Calculated properties

| Formula | Symmetry | Functional | Average of the 4 shortest interatomic distances from the C site [Å] |
|---|---|---|---|
| C3Si5 | No. 6 | DFT-PBE | 1.900 |